PBEsol ΔSCF on r²SCAN geometries predicts that the Cl_O–Na_Cu pair in copper(I) oxide (Cu2O) (#224) (charge +1, atom: Na with 3 O at 2.14 to 2.32 Å, 1 Cl at 2.51 Å and 2 Cu at 2.61 to 2.67 Å, part of the defect) (remark: such values missed their lab check, which had only other elements) has a Na 1s core-level shift with respect to Na_Cu in the 0 charge state of 0.65 eV.